Calculated properties

When SiH3(NMe2) adsorbed on hydroxylated monoclinic ZrO2(001), with 7.5 bridging OH per nm² (coverage 0.93 per nm², reacted: SiC2H10N (with H from the surface, on O and Zr)) is calculated with rev-vdW-DF2//r2SCAN+rVV10 (remark: not checked against measurements; other products may be lower), the reactive adsorption energy from the gas (negative if exothermic) is -1.07 eV.

We ran ωB97M-V//r2SCAN+rVV10 on NF3/Si0.5Ge0.5(100) with OH bonded to the dimer Si and H bonded to the dimer Ge, alternating from side to side along the row (coverage 0.82 per nm², reacted: split into NF2 (on Ge) and F (on Si), 1 F-N bond opened) (remark: not checked against measurements; one random arrangement of the alloy; other products may be lower) and found that its reactive adsorption energy from the gas (negative if exothermic) is -3.64 eV.

We ran RPBE-D3//r2SCAN+rVV10 on GaMe3 adsorbed on GaAs(100)-(2×2), ending in As-S pairs (coverage 0.78 per nm², reacted: split into GaC2H6 (on As and S) and CH3 (on As), 1 Ga-C bond opened) (remark: not checked against measurements; other products may be lower) and found that its reactive adsorption energy from the gas (negative if exothermic) is -1.81 eV.

We ran ωB97M-V//r2SCAN+rVV10 on O3 adsorbed on GaN(10-10), with one NH2 on each top Ga and one H on each top N (coverage 1.01 per nm², reacted: split into NOH2 (with NH2 from the surface, unbound) and O2 (on Ga), 1 O-O bond opened) (remark: not checked against measurements; other products may be lower) and found that its reactive adsorption energy from the gas (negative if exothermic) is -1.43 eV.

When TaCl5 adsorbate on a clean AlN(10-10) substrate (coverage 1.08 per nm², reacted: split into TaCl4 (on Al and N) and Cl (on Al), 1 Ta-Cl bond opened) is calculated with ωB97M-V//r2SCAN+rVV10 (remark: not checked against measurements; other products may be lower), the reactive adsorption energy from the gas (negative if exothermic) is -6.19 eV.

When SiH2I2 on unpassivated, bare Pd(111) (coverage 0.95 per nm², reacted: split into SiH (on Pd), H (on Pd) and 2 × I (on Pd), 1 Si-H and 2 I-Si bonds opened) is calculated with vdW-DF2 (remark: the same calculation in r2SCAN+rVV10 missed its lab check), the reactive adsorption energy from the gas (negative if exothermic) is -3.32 eV.

We ran RPBE-D3//r2SCAN+rVV10 on SiH3(NiPr2) on the unhydroxylated, clean rutile SnO2(110) slab (coverage 0.78 per nm², reacted: split into SiC6H16N (on O) and H (on O), 1 Si-H bond opened) (remark: not checked against measurements; electrons probably enter the slab's conduction band, so it's sensitive to the cell and method; depends on the slab's thickness; other products may be lower) and found that its reactive adsorption energy from the gas (negative if exothermic) is -3.61 eV.

We ran RPBE-D3//r2SCAN+rVV10 on XeF2 on clean β-Si3N4(0001) (coverage 0.67 per nm², reacted: split into Xe (on Si) and 2 × F (on Si), 2 Xe-F bonds opened) (remark: not checked against measurements; the surface is metastable, as it has a lower form) and found that its reactive adsorption energy from the gas (negative if exothermic) is -7.07 eV.